[PBEsol] diamond (carbon): shear modulus (Hill average) = 527.7 GPa, Young's modulus (Hill average) = 1138 GPa, elastic constant C11 = 1072 GPa, elastic constant C12 = 139.6 GPa, elastic constant C44 = 573.5 GPa, Poisson's ratio (Hill average) = 0.079 [experiment: shear modulus = 540 GPa (diamond, 298 K, polycrystalline average), Young's modulus = 1000 GPa (diamond, 298 K), C11 = 1077 GPa (diamond, single crystal, 298 K), C12 = 125 GPa (diamond, single crystal, 298 K, adiabatic), C44 = 576 GPa (cubic, single crystal), Poisson's ratio = 0.07 (diamond, indenter)]